Computed values

Calculations on TiMo3S4Te4 (P3m1) (+1% uniaxial strain along [11-20]) with N12-SX yield a density of states within about 0.4 eV of the Fermi energy of 0.192 states/eV per atom.

Calculations on IrLiAs₂O₆ (R3, rhombohedral) with r²SCAN (remark: doubtful: two programs disagree under PBEsol) yield a mean atomic volume of 12.3 Å^3/atom.

Calculations on GaIn₂PAs₂ (Imm2, orthorhombic) with GGA-PBEsol yield a mean atomic volume of 25.3 Å^3/atom.

With GGA-PBEsol, we obtain for ScPb2NbO6 (Amm2) a vt (polycrystal) of 2.503 km/s and a θD from the mean sound velocity of 347.9 K.